crystal & method & remark & Ea (forward, from the last local minimum before the TS) [eV] & activation energy for the back reaction from the local minimum just after the saddle point [eV] \\
\hline
reaction Hf(NH3)CpCl2* → Hf(NH3)CpCl* + Cl* on HfN(100) & non-spin-polarized r2SCAN+rVV10//rev-vdW-DF2 in VASP & the same calculation in rev-vdW-DF2 missed its lab check; these minima needn't be the lowest & 0.251 & 0.484 \\
reaction N(CH3)2* → CH3NCH2* + H* on D023-ZrAl3(110) & non-spin-polarized r2SCAN+rVV10//rev-vdW-DF2 in VASP & the same calculation in rev-vdW-DF2 missed its lab check; these minima needn't be the lowest & 1.676 & 0.032 \\